First-principles data

Task: estimate the optB88-vdW//rev-vdW-DF2 result for *Zn(C2H5)2 → *Zn(C2H5) + *C2H5 on Ru(0001) (C2H5 precoverage 4.9 nm⁻²) (1.02 nm² of surface per periodic cell) (remark: the same calculation in rev-vdW-DF2 missed its lab check on clean surfaces' barriers; the layer has a lower arrangement that the search missed; the search may have missed a lower arrangement of the layer; no saddle, as the path falls straight to the products).
Answer: energy of the proposed path's top relative to the gas-phase reactant -1.00 eV

Q: What does rev-vdW-DF2 give for H loss from SiH2I2* to give SiHI2* and H* on the Si-terminated (112) facet of tetragonal-phase WSi2 already carrying 8.0 Cl adatoms per nm² (1.24 nm² of surface per periodic cell) (remark: this method missed its lab check on clean surfaces' barriers; the layer has a lower arrangement that the search missed; the surface itself rearranges; counts from the reactant's rearranged layer; the top may be too high, as its layer is in a higher form than the reactant's; may include a further rebuilding of the surface; no saddle was found on the path)?
A: The energy of the proposed path's top relative to the gas-phase reactant is 0.91 eV and the energy of the proposed path's top less that on the clean surface, both relative to the gas is 1.36 eV.